Relaxed structures from a DFT study of Al on C's site at the 30° Shockley partial in C (Fd-3m)

They can include metastable forms and reference structures, such as a clean host or a free molecule. Learned potentials proposed many of the starting structures, and made any amorphous part.

The defect in the perfect supercell (AlC575, net moment 1 μB), relaxed in r2SCAN:
576
Lattice="13.0796 -12.3316 0 13.0796 12.3316 0 0 0 10.0687" pbc="T T T"
C 13.08 -10.788 0.001
C 14.531 -10.277 0.001
C 10.173 -8.729 0.001
C 14.529 -8.737 0.001
C 11.626 -8.218 0
C 15.979 -8.227 0.001
C 7.266 -6.677 0
C 11.624 -6.678 0.001
C 15.976 -6.685 0.003
C 8.719 -6.163 0
C 13.076 -6.165 0.001
C 17.423 -6.176 0.005
C 8.719 -4.623 0
C 13.074 -4.624 0.001
C 17.398 -4.625 0.023
C 5.814 -4.11 0
C 10.171 -4.11 0
C 14.524 -4.111 0.002
C 18.835 -4.124 0.011
C 5.814 -2.569 0
C 10.172 -2.57 0
C 14.529 -2.569 0.001
C 23.257 -2.557 0.004
C 2.908 -2.055 -0.001
C 7.267 -2.056 0
C 11.625 -2.057 0
C 15.981 -2.054 0.001
C 20.339 -1.997 0.01
C 2.907 -0.515 0
C 7.267 -0.515 0
C 11.627 -0.516 0
C 15.984 -0.513 0.001
C 20.333 -0.474 0.022
C 24.71 -0.506 0.001
C 0.003 0.002 0.001
C 4.36 -0.002 0
C 8.72 -0.002 0
C 13.08 -0.002 0
C 17.437 0.004 0.001
C 21.802 0.019 0.005
C 4.358 1.538 0
C 8.72 1.538 0
C 13.081 1.539 0
C 17.438 1.545 0.001
C 21.801 1.554 0.003
C 10.175 2.049 -0.001
C 5.812 2.05 0.001
C 14.534 2.054 0
C 18.89 2.064 0.002
C 23.255 2.064 0.001
C 5.808 3.588 0.001
C 10.178 3.588 0.001
C 14.535 3.596 0
C 18.892 3.602 0.001
C 7.264 4.104 0.002
C 11.63 4.105 0
C 15.988 4.111 0
C 20.346 4.115 0
C 7.257 5.643 0.005
C 11.634 5.646 0
C 15.989 5.652 -0.001
C 8.734 6.137 0.023
C 13.086 6.164 0
C 17.441 6.168 0
C 13.089 7.706 0
C 17.442 7.708 -0.001
C 10.203 8.217 0.021
C 14.539 8.221 -0.001
C 14.536 9.763 -0.001
C 11.63 10.28 0.001
C 8.844 7.617 0.203
C 12.353 -10.274 1.259
C 12.351 -8.733 1.259
C 16.709 -8.738 1.26
C 9.446 -8.216 1.259
C 13.803 -8.222 1.26
C 9.445 -6.677 1.259
C 13.801 -6.681 1.26
C 18.158 -6.685 1.261
C 6.54 -6.163 1.258
C 10.898 -6.164 1.259
C 15.251 -6.168 1.262
C 6.541 -4.623 1.258
C 10.897 -4.624 1.259
C 15.243 -4.625 1.266
C 19.609 -4.632 1.262
C 7.993 -4.11 1.258
C 12.349 -4.111 1.259
C 16.687 -4.113 1.269
C 21.076 -4.114 1.283
C 3.635 -2.569 1.258
C 7.993 -2.569 1.258
C 12.351 -2.57 1.259
C 16.705 -2.568 1.262
C 21.076 -2.557 1.261
C 5.088 -2.055 1.258
C 9.446 -2.056 1.258
C 13.803 -2.056 1.259
C 18.162 -2.052 1.259
C 22.529 -2.049 1.26
C 0.729 -0.512 1.259
C 5.087 -0.515 1.258
C 9.447 -0.516 1.258
C 13.806 -0.515 1.259
C 18.163 -0.507 1.261
C 22.528 -0.505 1.26
C 2.181 0 1.259
C 6.54 -0.002 1.259
C 10.9 -0.004 1.258
C 15.258 0 1.259
C 19.613 0.025 1.268
C 23.982 0.005 1.26
C 2.179 1.54 1.259
C 6.539 1.537 1.259
C 10.902 1.536 1.258
C 15.26 1.541 1.259
C 23.98 1.546 1.259
C 19.615 1.557 1.266
C 7.993 2.05 1.259
C 3.632 2.053 1.259
C 12.355 2.051 1.258
C 16.712 2.057 1.259
C 21.072 2.065 1.261
C 7.994 3.588 1.261
C 12.357 3.592 1.258
C 16.714 3.599 1.259
C 21.072 3.603 1.26
C 5.083 4.106 1.26
C 9.454 4.09 1.266
C 13.81 4.108 1.258
C 18.166 4.115 1.259
C 9.463 5.615 1.28
C 13.812 5.65 1.258
C 18.167 5.655 1.258
C 6.535 6.16 1.261
C 10.912 6.157 1.263
C 15.264 6.166 1.258
C 10.938 7.704 1.279
C 15.265 7.707 1.258
C 12.373 8.221 1.266
C 16.716 8.222 1.258
C 12.36 9.764 1.26
C 13.811 10.278 1.259
C 13.08 -10.789 2.517
C 14.532 -10.277 2.518
C 10.172 -8.732 2.518
C 14.531 -8.736 2.518
C 11.624 -8.22 2.518
C 15.983 -8.223 2.518
C 7.266 -6.676 2.517
C 11.623 -6.679 2.518
C 15.981 -6.682 2.519
C 8.719 -6.163 2.517
C 13.075 -6.166 2.518
C 17.434 -6.168 2.519
C 8.719 -4.623 2.517
C 13.073 -4.625 2.519
C 17.43 -4.626 2.52
C 5.815 -4.109 2.517
C 10.171 -4.11 2.517
C 14.523 -4.112 2.521
C 18.888 -4.112 2.518
C 5.814 -2.569 2.517
C 10.172 -2.57 2.517
C 14.529 -2.569 2.519
C 18.891 -2.568 2.517
C 23.257 -2.566 2.519
C 2.91 -2.055 2.517
C 7.267 -2.056 2.517
C 11.625 -2.057 2.517
C 15.982 -2.054 2.519
C 20.346 -2.05 2.518
C 2.908 -0.514 2.517
C 7.267 -0.516 2.517
C 11.627 -0.517 2.517
C 15.984 -0.513 2.519
C 20.344 -0.505 2.519
C 24.708 -0.511 2.517
C 0.002 0.001 2.517
C 4.361 -0.001 2.517
C 8.72 -0.003 2.517
C 13.08 -0.002 2.517
C 17.437 0.003 2.519
C 21.799 0.006 2.518
C 4.359 1.54 2.517
C 8.721 1.536 2.517
C 13.082 1.538 2.517
C 17.438 1.545 2.518
C 21.799 1.547 2.518
C 10.177 2.045 2.519
C 5.813 2.052 2.518
C 14.534 2.054 2.517
C 18.89 2.065 2.52
C 23.253 2.059 2.518
C 5.812 3.593 2.518
C 10.18 3.582 2.521
C 14.536 3.595 2.517
C 18.891 3.604 2.519
C 7.266 4.105 2.518
C 11.632 4.103 2.518
C 15.988 4.111 2.517
C 20.345 4.116 2.518
C 7.265 5.646 2.52
C 11.637 5.644 2.52
C 15.99 5.652 2.516
C 8.722 6.155 2.522
C 13.089 6.163 2.518
C 17.442 6.168 2.517
C 8.726 7.702 2.544
C 13.095 7.706 2.521
C 17.443 7.709 2.516
C 10.183 8.222 2.521
C 14.543 8.221 2.518
C 14.538 9.763 2.517
C 11.631 10.278 2.517
C 12.353 -10.275 3.776
C 12.351 -8.734 3.776
C 16.711 -8.737 3.776
C 9.445 -8.218 3.776
C 13.804 -8.221 3.776
C 9.445 -6.678 3.776
C 13.802 -6.68 3.776
C 18.163 -6.682 3.776
C 6.54 -6.163 3.776
C 10.897 -6.165 3.776
C 15.255 -6.167 3.776
C 6.54 -4.623 3.776
C 10.896 -4.624 3.776
C 15.253 -4.625 3.777
C 19.617 -4.627 3.777
C 7.993 -4.11 3.776
C 12.347 -4.111 3.776
C 16.707 -4.112 3.777
C 21.072 -4.11 3.774
C 3.636 -2.569 3.775
C 7.993 -2.57 3.776
C 12.35 -2.57 3.776
C 16.71 -2.569 3.777
C 21.073 -2.566 3.776
C 5.088 -2.055 3.775
C 9.446 -2.057 3.776
C 13.803 -2.056 3.776
C 18.165 -2.055 3.777
C 22.528 -2.052 3.776
C 0.729 -0.513 3.775
C 5.087 -0.515 3.776
C 9.447 -0.517 3.776
C 13.805 -0.515 3.776
C 18.165 -0.512 3.776
C 22.526 -0.51 3.776
C 2.181 0 3.776
C 6.54 -0.002 3.776
C 10.901 -0.006 3.775
C 15.258 0 3.776
C 19.618 0.006 3.776
C 23.98 0.003 3.776
C 2.18 1.541 3.776
C 6.54 1.538 3.776
C 10.903 1.532 3.775
C 15.26 1.541 3.776
C 19.618 1.548 3.776
C 23.979 1.544 3.776
C 12.356 2.05 3.775
C 3.633 2.054 3.776
C 7.994 2.05 3.775
C 16.712 2.058 3.776
C 21.072 2.061 3.776
C 7.994 3.59 3.776
C 12.359 3.59 3.775
C 16.714 3.599 3.776
C 21.072 3.601 3.776
C 5.085 4.108 3.776
C 9.451 4.099 3.775
C 13.811 4.107 3.775
C 18.166 4.116 3.776
C 9.452 5.64 3.776
C 13.815 5.649 3.775
C 18.167 5.656 3.776
C 6.538 6.162 3.776
C 10.906 6.161 3.774
C 15.266 6.165 3.775
C 10.912 7.705 3.775
C 15.27 7.707 3.775
C 12.364 8.221 3.774
C 16.719 8.222 3.775
C 12.359 9.764 3.775
C 13.811 10.277 3.775
C 13.08 -10.789 5.034
C 14.532 -10.277 5.034
C 10.172 -8.732 5.034
C 14.531 -8.736 5.034
C 11.625 -8.22 5.034
C 15.983 -8.223 5.034
C 7.266 -6.676 5.034
C 11.623 -6.679 5.034
C 15.981 -6.682 5.034
C 8.719 -6.164 5.034
C 13.075 -6.166 5.034
C 17.435 -6.168 5.034
C 8.719 -4.623 5.034
C 13.073 -4.625 5.033
C 17.432 -4.626 5.034
C 5.815 -4.109 5.034
C 10.171 -4.11 5.034
C 14.523 -4.111 5.033
C 18.889 -4.112 5.036
C 5.814 -2.569 5.034
C 10.172 -2.57 5.034
C 14.529 -2.57 5.034
C 18.892 -2.569 5.037
C 23.258 -2.567 5.032
C 2.91 -2.055 5.034
C 7.267 -2.056 5.034
C 11.625 -2.057 5.035
C 15.983 -2.054 5.034
C 20.346 -2.051 5.036
C 2.908 -0.514 5.034
C 7.267 -0.516 5.034
C 11.627 -0.517 5.034
C 15.984 -0.513 5.034
C 20.345 -0.506 5.034
C 24.708 -0.511 5.034
C 0.002 0.001 5.034
C 4.361 -0.001 5.034
C 8.72 -0.003 5.034
C 13.08 -0.002 5.034
C 17.437 0.003 5.034
C 21.8 0.006 5.034
C 4.36 1.54 5.034
C 8.721 1.536 5.033
C 13.082 1.538 5.034
C 17.438 1.545 5.034
C 21.799 1.547 5.034
C 10.177 2.045 5.031
C 5.813 2.052 5.034
C 14.534 2.054 5.034
C 18.89 2.065 5.032
C 23.253 2.059 5.034
C 5.812 3.593 5.034
C 10.18 3.579 5.029
C 14.536 3.595 5.034
C 18.892 3.603 5.033
C 7.266 4.105 5.033
C 11.633 4.102 5.031
C 15.988 4.111 5.034
C 20.345 4.116 5.034
C 7.266 5.646 5.032
C 11.638 5.644 5.03
C 15.99 5.652 5.034
C 8.723 6.155 5.027
C 13.089 6.163 5.03
C 17.442 6.168 5.034
C 8.725 7.704 5.009
C 13.098 7.706 5.028
C 17.443 7.709 5.034
C 10.184 8.222 5.026
C 14.544 8.221 5.03
C 14.538 9.763 5.033
C 11.631 10.278 5.033
C 12.353 -10.274 6.292
C 12.352 -8.733 6.292
C 16.71 -8.738 6.292
C 9.446 -8.217 6.292
C 13.803 -8.222 6.292
C 9.445 -6.677 6.293
C 13.801 -6.681 6.292
C 18.16 -6.685 6.292
C 6.54 -6.163 6.293
C 10.898 -6.164 6.293
C 15.252 -6.168 6.291
C 6.54 -4.623 6.293
C 10.897 -4.624 6.293
C 15.245 -4.625 6.288
C 19.615 -4.632 6.293
C 7.993 -4.11 6.293
C 12.349 -4.111 6.293
C 16.691 -4.112 6.286
C 21.084 -4.119 6.261
C 3.635 -2.569 6.293
C 7.993 -2.569 6.293
C 12.351 -2.57 6.293
C 16.706 -2.568 6.292
C 21.078 -2.562 6.293
C 5.088 -2.055 6.293
C 9.446 -2.056 6.293
C 13.804 -2.056 6.293
C 18.163 -2.053 6.294
C 22.53 -2.05 6.29
C 0.73 -0.512 6.292
C 5.087 -0.515 6.293
C 9.447 -0.516 6.293
C 13.806 -0.515 6.293
C 18.163 -0.508 6.292
C 22.528 -0.506 6.291
C 2.181 0 6.292
C 6.54 -0.002 6.292
C 10.9 -0.004 6.293
C 15.258 0 6.293
C 19.613 0.023 6.285
C 23.982 0.005 6.292
C 2.18 1.541 6.292
C 6.54 1.537 6.292
C 10.902 1.536 6.292
C 15.26 1.541 6.293
C 23.98 1.546 6.292
C 19.615 1.556 6.287
C 7.993 2.05 6.292
C 3.632 2.053 6.292
C 12.355 2.051 6.292
C 16.712 2.057 6.293
C 21.072 2.064 6.291
C 7.994 3.588 6.29
C 12.357 3.592 6.292
C 16.714 3.598 6.293
C 21.072 3.603 6.292
C 5.083 4.106 6.292
C 9.456 4.088 6.28
C 13.81 4.108 6.292
C 18.166 4.115 6.292
C 9.463 5.611 6.272
C 13.812 5.65 6.291
C 18.167 5.655 6.293
C 6.536 6.16 6.291
C 10.914 6.156 6.283
C 15.264 6.166 6.292
C 10.944 7.705 6.271
C 15.265 7.707 6.292
C 12.377 8.219 6.279
C 16.716 8.222 6.293
C 12.361 9.764 6.289
C 13.811 10.278 6.291
C 8.846 7.619 7.368
C 15.976 -6.685 7.55
C 17.424 -6.175 7.548
C 17.403 -4.626 7.534
C 18.844 -4.122 7.546
C 23.257 -2.561 7.545
C 20.341 -2.003 7.545
C 20.335 -0.478 7.533
C 21.803 0.018 7.547
C 21.801 1.553 7.549
C 10.178 3.587 7.549
C 7.265 4.105 7.549
C 11.631 4.105 7.55
C 7.261 5.645 7.546
C 11.635 5.646 7.548
C 8.743 6.133 7.514
C 13.086 6.163 7.55
C 13.09 7.706 7.548
C 10.212 8.21 7.513
C 11.63 10.28 7.549
C 13.08 -10.788 7.551
C 14.532 -10.277 7.551
C 10.173 -8.729 7.551
C 14.529 -8.737 7.551
C 11.626 -8.218 7.551
C 15.98 -8.226 7.551
C 7.266 -6.677 7.551
C 11.624 -6.678 7.551
C 8.719 -6.163 7.551
C 13.076 -6.166 7.551
C 8.719 -4.623 7.551
C 13.074 -4.624 7.551
C 5.814 -4.11 7.551
C 10.171 -4.11 7.551
C 14.525 -4.111 7.551
C 5.814 -2.569 7.551
C 10.172 -2.57 7.551
C 14.529 -2.569 7.551
C 18.886 -2.564 7.556
C 2.908 -2.055 7.551
C 7.267 -2.056 7.551
C 11.625 -2.057 7.551
C 15.982 -2.054 7.551
C 2.907 -0.515 7.551
C 7.267 -0.515 7.551
C 11.627 -0.516 7.551
C 15.984 -0.513 7.551
C 24.711 -0.507 7.55
C 0.003 0.002 7.55
C 4.36 -0.002 7.551
C 8.72 -0.002 7.551
C 13.08 -0.002 7.551
C 17.437 0.004 7.551
C 4.358 1.538 7.551
C 8.72 1.538 7.551
C 13.081 1.539 7.551
C 17.438 1.545 7.551
C 10.176 2.049 7.551
C 5.812 2.05 7.55
C 14.534 2.054 7.551
C 18.891 2.064 7.55
C 23.255 2.064 7.551
C 5.808 3.589 7.551
C 14.535 3.596 7.551
C 18.892 3.602 7.551
C 15.988 4.111 7.551
C 20.346 4.115 7.551
C 15.989 5.652 7.551
C 17.441 6.168 7.551
C 17.442 7.708 7.551
C 14.539 8.221 7.551
C 14.536 9.763 7.551
C 12.357 -10.268 8.81
C 12.354 -8.73 8.81
C 16.702 -8.749 8.81
C 9.446 -8.217 8.81
C 13.804 -8.22 8.81
C 9.445 -6.677 8.81
C 13.802 -6.68 8.81
C 18.137 -6.721 8.811
C 6.54 -6.163 8.81
C 10.898 -6.164 8.81
C 15.253 -6.168 8.81
C 19.567 -6.201 8.811
C 19.402 -4.712 8.822
C 6.54 -4.623 8.81
C 10.897 -4.624 8.81
C 15.248 -4.625 8.811
C 7.993 -4.11 8.81
C 12.349 -4.111 8.81
C 16.695 -4.111 8.812
Al 21.061 -4.102 8.798
C 3.635 -2.569 8.81
C 7.993 -2.569 8.81
C 12.351 -2.57 8.81
C 16.705 -2.568 8.811
C 21.082 -2.335 8.819
C 5.088 -2.055 8.81
C 9.446 -2.056 8.81
C 13.804 -2.056 8.81
C 18.16 -2.051 8.811
C 22.541 -1.994 8.81
C 0.727 -0.514 8.81
C 5.087 -0.515 8.81
C 9.447 -0.516 8.81
C 13.806 -0.515 8.81
C 18.163 -0.507 8.811
C 22.554 -0.473 8.81
C 2.179 -0.002 8.81
C 6.54 -0.002 8.81
C 10.9 -0.003 8.81
C 15.258 0 8.81
C 19.613 0.018 8.811
C 23.992 0.025 8.81
C 2.177 1.537 8.81
C 6.539 1.539 8.81
C 10.902 1.536 8.81
C 15.26 1.542 8.81
C 19.616 1.553 8.81
C 23.988 1.556 8.81
C 3.627 2.047 8.81
C 7.993 2.052 8.81
C 12.355 2.052 8.81
C 16.712 2.058 8.81
C 21.072 2.063 8.81
C 7.993 3.594 8.809
C 12.357 3.593 8.809
C 16.713 3.599 8.81
C 21.072 3.602 8.81
C 5.068 4.089 8.81
C 9.45 4.104 8.809
C 13.809 4.109 8.809
C 18.166 4.115 8.81
C 9.458 5.641 8.806
C 13.811 5.65 8.809
C 18.167 5.655 8.81
C 10.907 6.16 8.808
C 15.263 6.166 8.809
C 10.913 7.699 8.806
C 15.264 7.707 8.809
C 12.36 8.22 8.809
C 16.716 8.222 8.81
C 12.355 9.763 8.809
C 13.808 10.276 8.809
C 18.884 -2.563 10.067
